First-principles data

- antipolar orthorhombic (Pbca) ZrO2 with Gd on 6.25% of the cation sites and compensating vacancies on 1.56% of the O sites, clamped to the polar phase's (111) plane at +2% biaxial strain, in its own lowest orientation, one quasi-random Zr30Gd2O63 cell: HSE06 on r²SCAN+rVV10 geometries (remark: not checked against measurements; 4f levels left out) calculated band gap (counting any defect levels) 5.11 eV
- α-Si3N4 (P31c), Pt on Si's site, on the 6c site with 4 N neighbours at a mean 1.74 Å: r²SCAN (remark: the spin is unsure) unpaired electrons (charge +2) 0.0, unpaired electrons (charge +1) 1, unpaired electrons (charge -1) 1, unpaired electrons (charge -2) 0.0, unpaired electrons (charge -3) 1, unpaired electrons (charge -4) 0.0
- gaseous SnFCl3, name: trichlorofluorotin: ωB97M-V//ωB97X-D3(BJ) Cl 3p share of the extra electron's orbital in the relaxed anion 47 %, Sn 5s share of the extra electron's orbital in the relaxed anion 37 %, Sn 5p share of the extra electron's orbital in the relaxed anion 9 %, root-mean-square radius of the extra electron's orbital in the relaxed anion 2.3 Å
- a-Ga-Zn-O (cation ratio Ga:Zn = 1:1), Ga atom (with a share of the trapped electrons; neighbours O at 1.84, 1.85 and 1.98 Å; nearest metal Ga at 2.51 Å; 1.45 Å from the defect) at an O vacancy (charge 0; the missing O was bonded to 2 Ga and 2 Zn; nearest metals Ga at 1.4 Å, Ga at 1.6 Å, Zn at 2.3 Å, Zn at 2.8 Å and Zn at 2.9 Å): r²SCAN ΔSCF (remark: not checked against measurements; a learned potential made the glass) core-level Ga 2p binding-energy shift (relative to its element's mean in the defect-free film) -0.10 eV
- Ca-doped polar orthorhombic ZrO2 (Pca2₁) with Ca on 3.12% of cation sites and charge-compensating vacancies on 1.56% of O sites, stress-free, one Zr31CaO63 SQS, monodomain, 1 = long axis, 3 = polarization direction with fluorite as the nonpolar reference: LDA (remark: not checked against measurements) elastic constant C44 82 GPa, elastic constant C55 84 GPa, elastic constant C66 117 GPa
- oxygen interstitial impurity at the Σ75 asymmetric boundary in bcc molybdenum ((3 -4 0)/(2 -11 10), 52.2° misorientation), MLIP stability rank 73/142 (rank 1 most stable), solute coverage 0.67 atoms/nm²: RPBE (remark: not checked against measurements) segregation energy from its most stable site in bulk Mo (negative if bound) -1.38 eV
- gas-phase ion-pair formation e⁻ + BCl2(StBu) → BCl(StBu)⁺ + Cl⁻ + e⁻: B2GP-PLYP-D3(BJ)//ωB97X-D3(BJ) (remark: not checked against measurements) thermochemical threshold energy at 0 K 7.77 eV
- HfC (Fm-3m, No. 225), migration of the hydrogen interstitial, excl. tunneling effects: PBEsol + harmonic transition-state theory on rescaled r²SCAN geometries and vibrations (remark: not checked against measurements; most of the impurity would be trapped at vacancies, so a measured diffusivity would be lower) log10 of the diffusivity in m²/s (100 °C) -12.2, log10 of the diffusivity in m²/s (400 °C) -9.9, log10 of the diffusivity in m²/s (800 °C) -8.7, activation energy of diffusion (Arrhenius slope at 400 °C) 0.40 eV, log10 of the diffusion prefactor D0 in m²/s (400 °C) -6.9
- H-terminated Ge(001)-(2×1) except at the reaction site, reaction BH3(g) → BH2* + H* (dissociative adsorption; BH2 goes to the Sn atom and H to the Ge atom) at the two atoms of one dimer (bare Ge and bare Sn), in-plane supercell area 2.56 nm²: HSE06-D3(BJ)//r²SCAN+rVV10 with a ωB97M-V cluster correction (remark: r2SCAN+rVV10 missed its lab check on barriers) activation barrier (from the adsorbed state) 0.15 eV, transition-state energy (relative to the separated reactants) -0.93 eV, reverse barrier 0.39 eV
- Mo in place of one N atom 4.3 Å below the TiN(100) surface, Mo moves off-site on relaxation: rev-vdW-DF2 height of Mo above the clean surface's top atoms -4.68 Å, displacement of Mo from the lattice site 0.93 Å, distance from Mo to the nearest Ti 2.21 Å, distance from Mo to the nearest N 2.23 Å, Bader charge of Mo -0.39 e, largest displacement of a host atom 0.55 Å
- gas-phase electron-impact dissociative ionization e + CHF2OCH3 → CH3OCF2⁺ + H + 2e, parent molecule: difluoromethyl methyl ether: B2GP-PLYP-D3(BJ)//ωB97X-D3(BJ) (remark: this method's mean absolute error is over its lab check's limit) thermochemical threshold energy at 0 K 11.51 eV
- the reaction HI* + O* → OH* + I* on Al/Ni-terminated NiAl(110): harmonic transition-state theory on r²SCAN+rVV10//rev-vdW-DF2 (remark: the same calculation in rev-vdW-DF2 missed its lab check on barriers; no saddle, as the path falls straight to the products) log10 of the forward rate constant in s⁻¹ (200 °C, per site at unit coverages) 11.7, log10 of the forward rate constant in s⁻¹ (300 °C, per site at unit coverages) 11.7, log10 of the forward rate constant in s⁻¹ (400 °C, per site at unit coverages) 11.6, log10 of the backward rate constant in s⁻¹ (300 °C, per site at unit coverages) 1.1
- attack of HCl(aq) that breaks the Si–N bond of SiF3-NHSiH3 (a cluster representing silicon nitride), associative route in 1 M pre-associated etchant with 3 extra explicit solvent waters: ωB97M-V/SMD//B3LYP-D4 (remark: this method missed its lab check) electronic energy of the product complex relative to the separated reactants -82.1 kJ/mol
- Ge, fluorine interstitial adjacent to the vacancy, total spin moment of 1 μB in the 0 charge state and 2 μB in the -1 charge state: HISS (remark: the spin is unsure; such values missed their lab check) vertical emission energy if radiative (electron capture at charge 0) 0.48 eV, vertical photoionization energy (electron release from charge -1) 0.74 eV, vertical emission energy if radiative (hole capture at charge -1) 0.32 eV, vertical photoionization energy (hole release from charge 0) 0.58 eV
- C54 TiSi2(001) / 7 atomic planes of N-terminated rock-salt TaN(111) / C54 TiSi2(001) junction, bottom layer first, surface-cell ratio 3:7:3, strain ≤ 0.4%, close-packed rows twisted 18° at the lower interface and 18° at the upper, axes ordered a < b < c: r²SCAN (remark: an idealized interface) interlayer spacing (between the lower TiSi2 and the TaN) 1.66 Å, shortest Si-N distance (between the lower TiSi2 and the TaN) 1.82 Å, shortest Si-Ta distance (between the lower TiSi2 and the TaN) 2.69 Å, shortest Ti-N distance (between the lower TiSi2 and the TaN) 1.99 Å, shortest Ti-Ta distance (between the lower TiSi2 and the TaN) 2.90 Å
- α-quartz SiO2 (P3221, No. 154), fluorine interstitial adjacent to silicon-site arsenic, charge +1, spin 1/2, about C1 symmetry, nucleus: Si with 4 O at 1.59 to 1.65 Å, 2.88 Å from the atom with the most spin: HSE06 (remark: the isotropic part lacks core polarization) isotropic ²⁹Si hyperfine coupling a 12.4 MHz, axial ²⁹Si hyperfine coupling b (A∥ = a + 2b) 0.69 MHz